Compound, System, Theory, Remark, Result
Si(100)-(2×1):F with one F per dimer atom, "etch step (*Si)SiF3 + Cl2(g) → *SiCl + SiClF3(g) (Cl2 breaking the last Si-Si back bond; once the site has reacted with 2 F2), supercell cross-section 1.18 nm²", r2SCAN+rVV10, "its k-points omit Γ, so the gap may be too wide; may include the relief of strain in an etched pit", theoretical thin-slab E_gap incl. surface states after reaction and desorption of any volatile product 1.56 eV
Ge(100)-(2×1):F with one F per dimer atom, "etch step F2(g) → F (on a further Ge and a further Ge) + F (on the site's neighbour Ge), with the surface's Ge-Ge parted (the first reaction of F2 near the Ge-Ge dimer bond of (*Ge)2(*GeF)GeF), supercell cross-section 1.28 nm²", r2SCAN+rVV10, "its k-points omit Γ, so the gap may be too wide", "theoretical initial thin-slab band gap including surface states 1.35 eV; theoretical energy gap E_g of the thin slab with its surface states after reaction, before product desorption 1.13 eV"